tetragonal BaHfN₂ (001) surface (No. 129) / r²SCAN / specific surface energy 0.6 J/m²
monoclinic Fe₅Pt₄ (No. 12) / r²SCAN / calculated density 14.15 g/cm3 / energy above the lowest-energy combination of other phases 101 meV atom⁻¹ / E_coh 5.31 eV/atom / total density of states (TDOS) at EF 0.64 per eV per atom
trigonal ordered In₁.₅Al₀.₅Se₀.₅S₂.₅ (No. 144) / HSE06 / volume per atom 26 Å³/atom
normal spinel dimagnesium titanate / r²SCAN / volume per atom 10 Å³/atom
cubic Sn₃Ge₂₀ (No. 223) / HSE06 / calculated band gap 1.8 eV
ScInTeO6 (P321) / r²SCAN / magnetic moment per atom 0.0 μ_B/atom
gallium(III) antimonide-I, start: HSE06 / G₀W₀@HSE06 / min. Eg^dir (G0W0, HSE06 start) 1.08 eV / Eg^dir − Eg (HSE06+G0W0) 0.00 eV [observed: band gap 0.75 eV (zincblende, 300 K, direct)]
monoclinic CoCu₄Ge (No. 11) / r²SCAN / formation enthalpy 0.1 eV/atom
tetragonal MgPt₅Ag₂ (No. 123) / r²SCAN / calculated band gap 0.0 eV
orthorhombic NiCu₂Au₅ (201) surface (No. 55), spin polarisation off / r²SCAN / specific surface energy 1.1 J/m²
monoclinic RbAgZrTe₂S (No. 11) / r²SCAN / volume per atom 30 Å³/atom
BaSi(BO3)2 (R-3c) / r²SCAN / high-frequency dielectric constant ε∞ (r2SCAN) 3.00
Ce2ThO6 (Immm), (110) surface / the study of adsorption in HSE06 (starting from r2SCAN's structures) / CO adsorption energy (HSE06) -0.20 eV
triclinic CaGe₂O₅ / r²SCAN / formation enthalpy -2.3 eV/atom
trigonal Bi₂Mg₄O₉ (No. 165) / r²SCAN / magnetic moment per atom 0.0 μ_B/atom
HfZr2Fe5Co (P-3m1) / r²SCAN / calculated density 8.80 g/cm3 / energy above the lowest-energy combination of other phases 17 meV atom⁻¹ / E_coh 5.31 eV/atom / total density of states (TDOS) at EF 0.60 per eV per atom